Computed values

Q: What does MACE-MPA-0 (machine-learned potential) give for the (10-10) face of RbLi2SbBr6 [R-3, no. 148] (7.9 Å film)?
A: The γ_surf is 0.09 J/m2.

Task: estimate the DFT-r2SCAN result for the (110) face of Fe4CoPd2Ni [P4mm, no. 99] (3.7 Å film).
Answer: workfunction 4.64 eV

Task: estimate the rVV10 result for a neutral vacant tellurium site in ordered PtSe1.5Te0.5 [P2/m, no. 10] (24-atom cell, from the pure elements).
Answer: defect formation enthalpy ΔHf 1.72 eV

Task: estimate the vdW-DF2 result for the (110) face of Al2SbBi [I-42d, no. 122] (17.7 Å film).
Answer: valence band maximum below the vacuum level 4.58 eV

Q: What does PBEsol+D3(BJ) give for a neutral Sr interstitial in NaSrCuF6 [P312] (27-atom cell) (remark: doubtful)?
A: The net spin magnetic moment per cell is 1.999 μB and the largest on-site spin moment is 1.097 μB.

Q: What does DFT-r2SCAN give for Y2ScNiZn2 [P2/m, no. 10]?
A: The average volume per atom is 20.1 Å³ per atom.

Q: What does DSH give for niobium incorporated on the tantalum sublattice in barium aluminum tantalate [Fm-3m, no. 225] (1 in 4)?
A: The computed max. energy gap near EF is 5.984 eV and the computed energy separation between the highest filled and lowest empty states is 5.984 eV.

Task: estimate the r2SCAN+D3(BJ) result for potassium incorporated on the calcium sublattice in CaGe2O5 [Pbam, no. 55] (1 in 4).
Answer: net spin magnetic moment per cell 1 μB and largest on-site spin moment 0.465 μB

Task: estimate the DFT-r2SCAN result for Ta3V3RhNi [R3, no. 146].
Answer: average volume per atom 14.8 Å³ per atom

Q: What does DFT-HSE06 give for the (100) face of YFe2Ge2 [I4/mmm, no. 139] (3.9 Å film)?
A: The electronic DOS in a window of about ±0.2 eV centered on the Fermi energy is 0.278 states/eV per atom, the spin polarization P close to the Fermi level is 85.91 % and the largest on-site spin moment is 2.725 μB.

Q: What does SevenNet-0+D3(BJ) (machine-learned potential) give for the (010) surface of YbTaO4 [P2/c] (5.3 Å film)?
A: The γ_surf is 0.74 J/m2.

Task: estimate the optB88-vdW result for Ba4BiSe2 [I41/amd].
Answer: electronic DOS in a window of about ±0.4 eV centered on the Fermi energy 0.674 states/eV per atom